Q: What does r2SCAN meta-GGA give for the (101̄7) surface plane of CaBiO₃ (R3) (top layer CaO, then O, from the bulk band edges)?
A: The ionization potential (IP) is 5.59 eV.

Task: estimate the r2SCAN meta-GGA result for the (11-1) surface of GdCu2O4 (C2/c) (ending in O over GdO, from the bulk band edges).
Answer: ionization potential (IP) 4.81 eV

Q: What does HSE06 hybrid DFT give for the (011) surface plane of Ba₃Al₂P₄ (Pnma) (top layer Ba, then AlP, from the bulk band edges)?
A: The ionization potential (IP) is 3.97 eV.

Q: What does HSE06 hybrid DFT give for the (210) surface plane of cubic BaZrO₃ (Pm3̄m) (top layer ZrO₂, then BaO, from the bulk band edges)?
A: The ionization potential (IP) is 6.03 eV.

Q: What does HSE06 hybrid DFT give for the (110) surface of AgAlTeS (I212121) (ending in S over AgAl, from the bulk band edges)?
A: The ionization potential (IP) is 5.99 eV.

Task: estimate the r2SCAN meta-GGA result for the (101̄1) surface plane of Sr₄RuO₆ (R3̄c) (top layer Sr, then O, from the bulk band edges).
Answer: ionization potential (IP) 2.71 eV

Task: estimate the HSE06 hybrid DFT result for the (010) surface plane of BaSr₂O₃ (Immm) (top layer BaSr₂O₃, then BaSr₂O₃, from the bulk band edges).
Answer: ionization potential (IP) 4.13 eV

Q: What does HSE06 hybrid DFT give for the (110) surface plane of BaVAs₂O₈ (P2₁/c) (top layer Ba, then O, from the bulk band edges)?
A: The ionization potential (IP) is 6.83 eV.

Task: estimate the HSE06 hybrid DFT result for the (101̄2) surface plane of LaInTeO₆ (P3̄1c) (top layer O, then 2 O, from the bulk band edges).
Answer: ionization potential (IP) 8.11 eV

Task: estimate the HSE06 hybrid DFT result for the (101̄4) surface plane of La₂MgRuO₆ (R3̄) (top layer 2 O, then La₂MgRuO₂, from the bulk band edges).
Answer: ionization potential (IP) 5.36 eV

Task: estimate the r2SCAN meta-GGA result for the (20-1) surface of Cu2HfTe3 (C2/m) (ending in Te over Te and Hf, from the bulk band edges).
Answer: ionization potential (IP) 4.49 eV

Q: What does HSE06 hybrid DFT give for the (101̄) surface plane of La₂ScRhO₆ (P2₁/c) (top layer 2 O, then O, from the bulk band edges)?
A: The ionization potential (IP) is 5.35 eV.

Task: estimate the HSE06 hybrid DFT result for the (001) surface plane of CuCrSnS₄ (Imma) (top layer Cu, then Cr₂S₄, from the bulk band edges).
Answer: ionization potential (IP) 5.97 eV

Q: What does HSE06 hybrid DFT give for the (010) surface plane of RhSbP (P2₁/c) (top layer SbP, then Rh, from the bulk band edges)?
A: The ionization potential (IP) is 5.40 eV.

Task: estimate the HSE06 hybrid DFT result for the (01-1) surface of Gd5Y11O24 (P1) (ending in GdO3 over 2 Y, from the bulk band edges).
Answer: ionization potential (IP) 5.68 eV

Q: What does HSE06 hybrid DFT give for the (101̄0) surface plane of β-quartz-type AlPO₄ (top layer half a plane of AlP, then 2 O, from the bulk band edges)?
A: The ionization potential (IP) is 9.13 eV.

Q: What does r2SCAN meta-GGA give for the (100) surface plane of GaRuSbO₆ (P4₂nm) (top layer 3 O, then GaRuSb, from the bulk band edges)?
A: The ionization potential (IP) is 6.99 eV.

Task: estimate the r2SCAN meta-GGA result for the (100) surface plane of La₃BiO₃ (C2/m) (top layer O, then La₂Bi, from the bulk band edges).
Answer: ionization potential (IP) 2.51 eV

Task: estimate the HSE06 hybrid DFT result for the (001) surface plane of Ag₂PdF₆ (P4₂/mnm) (top layer Ag, then 2 F, from the bulk band edges).
Answer: ionization potential (IP) 6.98 eV

Task: estimate the HSE06 hybrid DFT result for the (010) surface plane of HgCdTe₂ (Cm) (top layer HgCdTe₂, then HgCdTe₂, from the bulk band edges).
Answer: ionization potential (IP) 5.46 eV

Task: estimate the r2SCAN+U result for the (101̄) surface plane of CaLaCrWO₆ (Pc) (top layer half a plane of O, then O, CaLaCrW, O, 2 O and 2 O, from the bulk band edges).
Answer: ionization potential (IP) 4.11 eV

Q: What does HSE06 hybrid DFT give for the (001) surface of ZnWO4 (P21/c) (ending in O over O and ZnW, from the bulk band edges)?
A: The ionization potential (IP) is 8.22 eV.

Task: estimate the r2SCAN meta-GGA result for the (111̄) surface plane of CuAlSeS (Cc) (top layer Se, then Al, Se and Al, from the bulk band edges).
Answer: ionization potential (IP) 5.58 eV

Task: estimate the r2SCAN meta-GGA result for the (112̄0) surface plane of BaZnSiO₄ (P6₃) (top layer half a plane of Ba, then O, from the bulk band edges).
Answer: ionization potential (IP) 5.15 eV